First-principles data

RPBE ΔSCF on r²SCAN+rVV10 geometries run on bare Ru(0001), surface Ru atom (bonded to 9 Ru, and to Ni of the adsorbate; level with the adsorbate-free surface's top heavy atom) beside the adsorbed product of the step Ni(CO)4 → Ni(CO)3* + CO*, coverage 0.99 per nm² (remark: its lab check passed, but had no case like this; the product may have lower forms) finished: Ru 3d5/2 core-level binding energy relative to E_F (calibrated against one experimental peak) = 279.77 eV, XPS chemical shift of Ru 3d5/2 from the substrate component = -0.23 eV